{"formula": "second transition state in the aqueous cleavage of the Si-C bond of Si(OH)2F-CH2SiH3 (a cluster model of SiC or SiCO) by water (helped by ethylenediamine)", "case": "3 further explicit waters, etchant at 1 mol/L, associative path; at this point: Si-C breaks and 2 H transfers", "xc": "ωB97M-V/SMD//B3LYP-D4", "Si(central)–C(leaving) Wiberg index": 0.17, "central Si atomic charge (IAO) [e]": 1.89, "IAO partial charge of the leaving carbon atom [e]": -1.24}
{"formula": "rhombohedral Bi2Se3", "sg": "No. 166", "case": "fluorine at the selenium position, at the 6c position, 3 × Bi at ⟨d⟩ = 2.85 Å, Δμ = 0 for every species exchanged, relative to its elemental phase", "xc": "r²SCAN+rVV10 with HSE06 band edges", "remark": "not checked against measurements", "midgap formation energy [eV]": -2.23, "equilibrium charge state for a mid-gap Fermi level [e]": 1}
{"formula": "V_O–F pair near the monoclinic HfO2(001)/amorphous SiO2 heterointerface", "case": "0.7 Å from interface 1 in m-HfO2", "xc": "HSE06", "remark": "one site in one model", "net magnetic moment (spin only) in charge state +1 [μ_B]": 0.00, "shortest interatomic distance from the F atom to a bonded neighbour, Hf, charge state +1 [angstrom]": 2.048, "IAO charge on the fluorine atom (q = +1) [e]": -0.45}
{"formula": "amorphous InGaZnO4 with a surface OH density of 6.9 nm⁻²", "case": "band of the Ti-Cl stretch of Cl bonded to Ti (mixed with the Ti-Cl stretch of Cl bonded to Ga and Ti; Zn-O stretch of OH bonded to two Zn; the lower in wavenumber of 2 such; one mode per cell) at the reacting site after the step O-H* + TiCl4 → O-TiCl3* + HCl, computational cell 1.2 nm² in area", "xc": "PBEsol", "remark": "not checked against measurements; one small patch, and a learned potential made the glass; the product may have lower forms; less sure, as it couples to atoms that were held; rough, from few k-points", "IIR per cell (in-plane, x + y) [km/mol]": 120}
{"formula": "elementary step CH2C(CH)CH2* → CH2CCH* + CH2* on HfN(100) with mixed Hf/N termination", "xc": "RPBE//rev-vdW-DF2", "activation energy (Ea) relative to the adsorbed reactant state [eV]": 1.72}
{"formula": "Pd in place of one Si atom 2.1 Å below the Ru/Si-terminated CsCl-type RuSi(110) surface", "xc": "RPBE on rescaled rev-vdW-DF2 geometries", "remark": "the same calculation in rev-vdW-DF2 missed its lab check on pure metals", "substitution energy of Pd for Si relative to bulk Pd and bulk Si [eV]": 2.18, "solute segregation energy (zero at the corresponding site 4.2 Å deep, negative where this site is more stable) [eV]": -0.10}
{"formula": "rutile SnO2", "sg": "P42/mnm", "case": "Mg on Sn's site, net spin 3 μB at charge +1 and 2 μB at charge 0", "xc": "HSE06 + one-dimensional multiphonon theory", "remark": "the same atoms are lower as another defect; the spin is unsure; such values missed their lab check badly, and real capture can be far faster", "σp (direct multiphonon, 300 K, q = 0) [cm²]": 5.2e-16, "σp (direct multiphonon, 150 K, q = 0) [cm²]": 2.5e-16, "σp (direct multiphonon, 450 K, q = 0) [cm²]": 8e-16, "direct multiphonon hole capture coefficient at 300 K for the defect in charge state 0 [cm³/s]": 5.1e-09, "activation energy of the hole capture cross section near 300 K for charge state 0 [eV]": 0.03}
{"formula": "ZnO", "sg": "P63mc", "case": "interstitial Cu at the threading mixed (a+c) dislocation, Burgers vector 1/3⟨11-23⟩, line along [0001], glide plane (1-100), lowest core structure found, one defect per 10.4 Å of line", "xc": "dielectric-dependent r²SCAN hybrid on r²SCAN geometries", "remark": "the same calculation in r2SCAN missed its lab check in Si; may not be converged with the cell's size", "segregation energy to the dislocation for charge state +1, sign chosen so that positive means attraction [eV]": 1.84}
{"formula": "freestanding (111)-oriented monoclinic Hf0.5Zr0.5O2 (P21/c) thin film with a thickness of 5 cation layers", "case": "Hf/Zr in alternate layers, double-sided adsorption, 3 NH3 per side, cell area 49 Å²", "xc": "r²SCAN+rVV10", "remark": "not checked against measurements", "layer-averaged cation Bader charge (cation layer 1 from the surface, mean of top and bottom) [e]": 2.63, "layer-averaged cation Bader charge (cation layer 2 from the surface, mean of top and bottom) [e]": 2.66, "layer-averaged cation Bader charge (cation layer 3 from the surface, mean of top and bottom) [e]": 2.66}
{"formula": "O adatom on Rh(211) precovered with 5.6 O atoms per nm²", "case": "slab area 1.78 × 10⁻¹⁴ cm² per cell", "xc": "RPBE//rev-vdW-DF2", "remark": "the same calculation in rev-vdW-DF2 missed its lab check on clean surfaces; the layer rearranges into a higher form than its reference, and a lower one may exist; the clean surface's cell may differ in width", "ΔΔE_ads vs. clean surface (positive = weaker binding) [eV]": 0.88}
{"formula": "amorphous indium zinc oxide with an atomic In:Zn ratio of 1:3", "case": "Zn atom (bonded to 4 O at 1.87 to 2.10 Å), defect-free, melt-quenched sample 6", "xc": "r²SCAN with semicore states", "remark": "such values missed their lab check; a learned potential made the glass", "⁶⁷Zn NMR quadrupolar coupling parameter C_Q [MHz]": 31.0}
{"formula": "α-cristobalite SiO2(101) surface with 4.9 single silanol groups per nm²", "case": "band of the Hf-O stretch of O bonded to Hf and O (mixed with the bend of OH bonded to Hf and Si; 2 modes per cell) at the reacting site after the step O-HfCl3* + H2O2 → O-HfCl2(OOH)* + HCl (earlier: HfCl4 binds at O-H and loses Cl as HCl), computational cell 1.6 nm² in area", "xc": "r²SCAN+rVV10", "remark": "such values missed their lab check in r2SCAN+rVV10; the product may have lower forms; less sure, as it couples to atoms that were held", "harmonic frequency ω of the band's lowest-frequency mode [cm^-1]": 513, "harmonic vibrational frequency of the band's highest mode [cm^-1]": 531}